Calculated properties

rhombohedral double perovskite TaBiBa2O6 by DFT (PBEsol) -> energy of formation -2.61 eV/atom
ZrSi4C3Ge2 (space group R3m) by DFT (r2SCAN) (remark: doubtful: it includes the strain energy of another functional's geometry) -> energy of formation 0.05 eV/atom
AuSbSe2 (space group P3m1, #156) by BLYP -> energy of formation -0.06 eV/atom
beta-Pb3P2O8 (space group R-3m) by DFT (r2SCAN) (remark: doubtful: it includes the strain energy of another functional's geometry) -> energy of formation -2.13 eV/atom; vs experimental value: Pb3P2O8 (hexagonal): formation enthalpy -2.0691 eV/atom (298 K)
Al5Sb3Bi2 (space group R3m, #160) by PET-OMat-S (machine-learned potential) -> energy of formation -0.04 eV/atom
HgCd2STe2 (space group P3m1, #156) by PET-MAD-S 1.6 (machine-learned potential) -> energy of formation -0.47 eV/atom
indium gallium aluminum antimonide In4GaAl2Sb7 (space group R3m, #160) by DFT (LDA) -> energy of formation -0.10 eV/atom
TiMoCr2 (space group Fm-3m) by DFT (r2SCAN) (remark: doubtful: it includes the strain energy of another functional's geometry) -> energy of formation 0.14 eV/atom